Computed values

At the DFT (PBEsol) level, ScInSe$_2$ in R3m, #160 shows a lowest ω$_{opt}$(Γ) (< 0 if imaginary) of 50.22 cm⁻¹.
At the r2SCAN meta-GGA level, Cu$_2$SiSeTe$_2$ in Cmc2$_1$, #36 shows a lowest ω$_{opt}$(Γ) (< 0 if imaginary) of 43.99 cm⁻¹, an average lattice thermal conductivity at 300 K of 5.420 W m-1 K-1 and a mean κ$_{lat}$ of the monoisotopic crystal at T = 300 K of 5.514 W m-1 K-1.
At the HSE06 hybrid DFT level, cobalt distannide in I4/mcm, #140 (-1.5% uniaxial deformation along [110]) shows a lowest ω$_{opt}$(Γ) (< 0 if imaginary) of 101.0 cm⁻¹.
According to SevenNet-0 (machine-learned potential), NiAuSn in I4/mmm, #139 (+1.5% uniaxial deformation along [100], cell otherwise fixed) has a lowest ω$_{opt}$(Γ) (< 0 if imaginary) of 42.88 cm⁻¹.
According to DFT-LDA, ordered Mg$_{0.5}$Cd$_{0.5}$O in R3m, #160 (under 8 GPa pressure) has a lowest ω$_{opt}$(Γ) (< 0 if imaginary) of 63.42 cm⁻¹.
At the r2SCAN meta-GGA level, RbKCaSnO4 in P2/m shows a lowest ω$_{opt}$(Γ) (< 0 if imaginary) of 76.78 cm⁻¹, a mean high-frequency relative permittivity of 3.409 and a directionally averaged long-wavelength refractive index of 1.847.
At the WC level, Sr$_2$PdO$_4$ in Cmmm, #65 shows a lowest ω$_{opt}$(Γ) (< 0 if imaginary) of 92.57 cm⁻¹.
According to optB88-vdW, Hf$_3$SnC in Pm$\bar{3}$m, #221 has a lowest ω$_{opt}$(Γ) (< 0 if imaginary) of 110.6 cm⁻¹.
According to CHGNet 0.3.0+D3(BJ) (machine-learned potential), orthorhombic perovskite yttrium indium oxide (-1.5% isotropic strain within the (001) plane) has a lowest ω$_{opt}$(Γ) (< 0 if imaginary) of 65.78 cm⁻¹.
According to DFT (PBEsol), BeMgSn2As4 in I-42m has a lowest ω$_{opt}$(Γ) (< 0 if imaginary) of 67.58 cm⁻¹.
According to PET-OMat-S (machine-learned potential), HfNb2Mn3 in P4/mmm has a lowest ω$_{opt}$(Γ) (< 0 if imaginary) of 72.89 cm⁻¹.
At the vdW-DF2 level, HfIrSn in F-43m shows a lowest ω$_{opt}$(Γ) (< 0 if imaginary) of 119.8 cm⁻¹.
At the r2SCAN meta-GGA level, ordered In$_{0.2}$Ga$_{0.2}$Al$_{0.6}$P in Imm2, #44 (+1% isotropic strain within the (001) plane) shows a lowest ω$_{opt}$(Γ) (< 0 if imaginary) of 69.41 cm⁻¹, a mean high-frequency relative permittivity of 8.172 and a directionally averaged long-wavelength refractive index of 2.859.
At the DFT (PBEsol) level, Sr$_4$PtAu in P4/mmm, #123 shows a lowest ω$_{opt}$(Γ) (< 0 if imaginary) of 40.40 cm⁻¹.
At the r2SCAN meta-GGA level, Mo2O3 in R-3c (+1.5% uniaxial strain along [11-20], other dimensions held) shows a lowest ω$_{opt}$(Γ) (< 0 if imaginary) of 232.7 cm⁻¹.
According to DFT (PBEsol), La$_3$ZnCd$_2$ in P4/mmm, #123 has a lowest ω$_{opt}$(Γ) (< 0 if imaginary) of 59.89 cm⁻¹.
At the PET-OMAD-S+D3(BJ) (machine-learned potential) level, Mg2In2Se3Te2 in P-3m1 shows a lowest ω$_{opt}$(Γ) (< 0 if imaginary) of 28.22 cm⁻¹.
At the DFT (PBEsol) level, ordered In$_{0.5}$Al$_{0.5}$P$_{0.25}$Sb$_{0.75}$ in R3m, #160 shows a lowest ω$_{opt}$(Γ) (< 0 if imaginary) of 27.86 cm⁻¹, an average lattice thermal conductivity at 300 K of 5.878 W m-1 K-1, a lattice contribution to the thermal conductivity normal to the c axis at 300 K of 7.199 W m-1 K-1 and a mean κ$_{lat}$ of the monoisotopic crystal at T = 300 K of 5.905 W m-1 K-1.
According to vdW-DF2, LaFe$_2$P$_2$ in I4/mmm, #139 (under 6 GPa pressure) has a lowest ω$_{opt}$(Γ) (< 0 if imaginary) of 106.2 cm⁻¹.
According to r2SCAN meta-GGA, Ca3S2Se in P-3m1 (-3.6% biaxial strain in the (10-10) plane) has a lowest ω$_{opt}$(Γ) (< 0 if imaginary) of 119.7 cm⁻¹, an average lattice thermal conductivity at 300 K of 13.46 W m-1 K-1, a lattice contribution to the thermal conductivity normal to the c axis at 300 K of 14.07 W m-1 K-1, a lattice thermal conductivity κ$_L$ along c at 300 K of 12.25 W m-1 K-1 and a mean κ$_{lat}$ of the monoisotopic crystal at T = 300 K of 14.32 W m-1 K-1.
According to r2SCAN meta-GGA, NaLi3Be2S4 in Cm (at 4 GPa) has a lowest ω$_{opt}$(Γ) (< 0 if imaginary) of 133.0 cm⁻¹.
According to DFT (PBEsol), In$_3$PAs$_2$ in Pmm2, #25 has a lowest ω$_{opt}$(Γ) (< 0 if imaginary) of 40.09 cm⁻¹, an average lattice thermal conductivity at 300 K of 24.41 W m-1 K-1 and a mean κ$_{lat}$ of the monoisotopic crystal at T = 300 K of 24.45 W m-1 K-1.
At the r2SCAN meta-GGA level, Ca2ZnCd3Ga2Al2 in C2 (+1.5% shear strain between [001] and [010]) shows a lowest ω$_{opt}$(Γ) (< 0 if imaginary) of 53.43 cm⁻¹.
According to r2SCAN meta-GGA, ordered In$_{0.8}$Ga$_{0.2}$P$_{0.2}$As$_{0.8}$ in R3m, #160 (+3% isotropic strain within the (0001) plane) has a lowest ω$_{opt}$(Γ) (< 0 if imaginary) of 35.38 cm⁻¹.